Calculated properties

## BiIBr2 (C2/m)
r²SCAN+D3 results
minimum directional electron effective mass: 0.23 m_e
m*e along the heaviest axis: 4.25 m_e
conduction-band density of states effective mass: 1.28 m_e
energy of the next band above the CBM at the same k-point, relative to the CBM: 0.67 eV
closest approach in energy of the next band to the lowest conduction band in the vicinity of the CBM: 0.26 eV
smallest principal effective mass of holes: 1.28 m_e

## TiVMoB2 (Pmc21)
r²SCAN results
bulk resistivity at room temperature: 11 μΩ-cm

## NaHg2AlBr6 (P1)
r²SCAN+rVV10 results
magnetic moment per atom: 0.0 μB/atom

## Th2C (Fd-3m)
r²SCAN results
computed VBM–CBM gap: 0.0 eV